formula	space group	system	functional	remark	result
Hf3C2Sn MAX phase	-	-	r2SCAN+SOC	-	D(E) averaged from about 0.4 eV below to about 0.4 eV above EF 0.238 states/eV per atom
Fe3 Ir1	R-3m, no. 166	-	GGA-PBEsol	-	D(E) averaged from about 0.4 eV below to about 0.4 eV above EF 0.871 states/eV per atom; degree of spin polarisation around EF -2.19 %; largest local spin magnetic moment μ_spin 2.660 Bohr magnetons
LaPt2Zn2	P4/mmm	neutral Pt vacancy, 30-atom cell	HSE	-	D(E) averaged from about 0.4 eV below to about 0.4 eV above EF 0.406 states/eV per atom
Mn1 Rh1 Ru1 Si1	F-43m, no. 216	-	GGA-PBEsol	-	D(E) averaged from about 0.4 eV below to about 0.4 eV above EF 0.519 states/eV per atom; degree of spin polarisation around EF 88.48 %; largest local spin magnetic moment μ_spin 3.253 Bohr magnetons
Al4 Cu2 Ni3 Pt1	P3m1, no. 156	-	GGA-PBEsol	-	D(E) averaged from about 0.4 eV below to about 0.4 eV above EF 0.487 states/eV per atom
HfTe3	P21/m	Ta substituting for Hf, 1 in 8	HSE	-	D(E) averaged from about 0.4 eV below to about 0.4 eV above EF 0.211 states/eV per atom
F6 Na2 Ru1	P-31m, no. 162	Cd-on-Na substitution (Cd_Na), substituted fraction x = 1/6	AM05	-	D(E) averaged from about 0.4 eV below to about 0.4 eV above EF 0.457 states/eV per atom; degree of spin polarisation around EF -97.16 %; net spin magnetisation per cell 5 Bohr magnetons; largest local spin magnetic moment μ_spin 1.319 Bohr magnetons
Nb1 S8 W3	Pm, no. 6	-	HSE06+D3(BJ)	-	D(E) averaged from about 0.4 eV below to about 0.4 eV above EF 0.195 states/eV per atom
1T-TiTe2	P-3m1	-	HISS	-	D(E) averaged from about 0.4 eV below to about 0.4 eV above EF 0.233 states/eV per atom
Al3 Cu1 Pt4 Sr2	P-4m2, no. 115	Li-on-Cu substitution (Li_Cu), substituted fraction x = 1/4	BLYP	-	D(E) averaged from about 0.4 eV below to about 0.4 eV above EF 0.437 states/eV per atom
C4 Nb1 Ta4 Ti3	P3m1, no. 156	Sc-on-Ti substitution (Sc_Ti) (site 1 of 3), with 8.33% scandium	HSE	-	D(E) averaged from about 0.4 eV below to about 0.4 eV above EF 0.448 states/eV per atom
Cr2 In1 S4	I41/amd, no. 141	Sn-on-Cr substitution (Sn_Cr), substituted fraction x = 1/8	r²SCAN	-	D(E) averaged from about 0.4 eV below to about 0.4 eV above EF 0.352 states/eV per atom; degree of spin polarisation around EF 68.67 %; net spin magnetisation per cell 23.18 Bohr magnetons; largest local spin magnetic moment μ_spin 3.267 Bohr magnetons
Al2 Co3 Mo3	R32, no. 155	-	BEEF-vdW	-	D(E) averaged from about 0.4 eV below to about 0.4 eV above EF 0.915 states/eV per atom
Cu6 Ge2 Y1	P4/mmm, no. 123	neutral Cu antisite on the Ge site (Cu_Ge), calculated in a cell of 36 atoms	r²SCAN	-	D(E) averaged from about 0.4 eV below to about 0.4 eV above EF 0.327 states/eV per atom
Mg2 O4 V1	Fd-3m, no. 227	Cl-on-O substitution (Cl_O), with 12.5% chlorine	GGA-PBEsol	-	D(E) averaged from about 0.4 eV below to about 0.4 eV above EF 0.367 states/eV per atom; degree of spin polarisation around EF 99.93 %; net spin magnetisation per cell 3 Bohr magnetons; largest local spin magnetic moment μ_spin 1.311 Bohr magnetons
F6 K1 Pt1	R-3m, no. 166	-	HSE	doubtful: the run may have ended in a false, metastable or unconverged electronic or spin state	D(E) averaged from about 0.4 eV below to about 0.4 eV above EF 0.667 states/eV per atom
Ca2YAg	P4mm	-	r²SCAN	-	D(E) averaged from about 0.4 eV below to about 0.4 eV above EF 0.988 states/eV per atom
hexagonal NbB2	-	-	r2SCAN-L	-	D(E) averaged from about 0.4 eV below to about 0.4 eV above EF 0.343 states/eV per atom
C4 Hf1 Ta2 W1	R3m, no. 160	vanadium-on-Hf substitution (site 1 of 2), with 25% vanadium	r2SCAN+rVV10	-	D(E) averaged from about 0.4 eV below to about 0.4 eV above EF 0.328 states/eV per atom
Ni1 P1 Sc1	Pnma, no. 62	-	WC	-	D(E) averaged from about 0.4 eV below to about 0.4 eV above EF 0.283 states/eV per atom
Al1 As1 In3 N3	P3m1, no. 156	Sn-on-As substitution (Sn_As), substituted fraction x = 1/4	r2SCAN+rVV10	-	D(E) averaged from about 0.4 eV below to about 0.4 eV above EF 0.110 states/eV per atom
Zr5CuSb3	P63/mcm	Li substituting for Cu, 1 in 4	HISS	-	D(E) averaged from about 0.4 eV below to about 0.4 eV above EF 0.452 states/eV per atom
B1 Co2 La1 P1	I4mm, no. 107	-	HISS	-	D(E) averaged from about 0.4 eV below to about 0.4 eV above EF 0.320 states/eV per atom
BaAuSn	Imm2	neutral O interstitial, 24-atom cell	GGA-PBEsol	-	D(E) averaged from about 0.4 eV below to about 0.4 eV above EF 0.309 states/eV per atom
Au3 In1 Mg2 Y3	Cm, no. 8	Pd-on-Au substitution (Pd_Au) (next to 2 In, 4 Mg and 3 Y), substituted fraction x = 1/9	r²SCAN	-	D(E) averaged from about 0.4 eV below to about 0.4 eV above EF 0.649 states/eV per atom
Au1 O1 P2 Y2	C2/m, no. 12	Cl-on-O substitution (Cl_O), substituted fraction x = 1/6	HSE12	-	D(E) averaged from about 0.4 eV below to about 0.4 eV above EF 0.129 states/eV per atom
Ba1 Bi1 Cu1	P-6m2, no. 187	neutral Bi vacancy (V_Bi), calculated in a cell of 24 atoms	LAK	-	D(E) averaged from about 0.4 eV below to about 0.4 eV above EF 0.430 states/eV per atom
Ta1 Zn3	P4/mmm, no. 123	-	BEEF-vdW	-	D(E) averaged from about 0.4 eV below to about 0.4 eV above EF 0.263 states/eV per atom
Al3 Ti1	I4/mmm, no. 139	Re-on-Ti substitution (Re_Ti) (site 1 of 2), with 25% rhenium	MS-B86bl	-	D(E) averaged from about 0.4 eV below to about 0.4 eV above EF 0.446 states/eV per atom
TaPt2S3Se3	P3m1	neutral S vacancy (site 2 of 3), 36-atom cell	v2-sregTM	-	D(E) averaged from about 0.4 eV below to about 0.4 eV above EF 0.337 states/eV per atom
Ba2 Ga4 Pd1 Zn3	P-4m2, no. 115	neutral Ga vacancy (V_Ga) (site 2 of 3), calculated in a cell of 30 atoms	HSE	-	D(E) averaged from about 0.4 eV below to about 0.4 eV above EF 0.410 states/eV per atom
Co3 Ta1	I4/mmm, no. 139	Mo-on-Ta substitution (Mo_Ta), with 20% molybdenum	HSE	-	D(E) averaged from about 0.4 eV below to about 0.4 eV above EF 0.387 states/eV per atom; degree of spin polarisation around EF -29.20 %; net spin magnetisation per cell 17.89 Bohr magnetons; largest local spin magnetic moment μ_spin 1.787 Bohr magnetons